- non-polar orthorhombic (Pbcn) HfO2 with La on 3.12% of the cation sites and Ta on 3.12% of the cation sites, stress-free, one quasi-random Hf30LaTaO64 cell: LDA (remark: not checked against measurements) short lattice constant of the pseudocubic cell 4.917 Å, intermediate-length cell edge in the pseudocubic setting 5.142 Å, longest edge of the pseudocubic cell 5.603 Å
- aqueous cleavage of the Si-C bond of Si(OH)3-C2H5 (a cluster model of a low-k film, as made or after a plasma) by water, 3 further explicit waters, in pure water, dissociative path: ωB97M-V/SMD//B3LYP-D4 (remark: this method missed its lab check) Gibbs free energy barrier at 25 °C (largest rise from the reactants or any preceding minimum) 205.5 kJ/mol, log10 of the pseudo-first-order Eyring rate constant per bond in s⁻¹ at 25 °C in pure water -23.2